PaPtSn [P$\bar{6}$2m]
functional: DFT (r2SCAN)
calculated E$_{g}$: 0.00 eV